Simulation summary

We ran r2SCAN meta-GGA on substitutional Ce on the Zn site in orthorhombic MgZnO2 (Pmc2_1) (an ordered alloy) and found that its net atomic charge of Ce from Bader analysis, defect charge state +2 is 2.31 e and its net atomic charge of Ce from Bader analysis, defect charge state +1 is 2.01 e.